First-principles data

Within PBEsol, Ta2MnFe (Fm-3m) (remark: without LO-TO splitting) is found to have a highest Γ-point phonon frequency of 259 cm-1.
Na2AgI2Cl (Immm) was studied in DD-RSH-CAM, where its theoretical band gap equals 4.11 eV.
Within vdW-DF2, the (001) surface of Sr2NF (Fd-3m) (10.6 Å film) is found to have an electron affinity χ of 2.46 eV.
MnFe2Si (Fm-3m) was studied in PBEsol+DMFT, where its largest persistent d-electron local moment in the paramagnet equals 2.659 μB and its largest unscreened (instantaneous) d-shell local moment equals 3.006 μB.
Within PET-OMAD-S (machine-learned potential), the Ba3Ca (1 1 0) surface (No. 123) (film thickness 10.1 Å) is found to have a specific surface energy of 0.25 J/m².
Substitutional La on the Ba site (18-fold site) in Ba3Ga5 (No. 194) (site fraction 1/12) was studied in r2SCAN, where its ΔE_sub equals 0.64 eV.
The (010) surface of La2PdIn2 (C2/m) (6.0 Å film) was studied in TASK, where its work function φ equals 2.47 eV.
Neutral C at an interstitial site in YCu3O4 (No. 223) (32 atoms per supercell, pure elements as reference) was studied in r2SCAN, where its formation enthalpy equals 3.87 eV.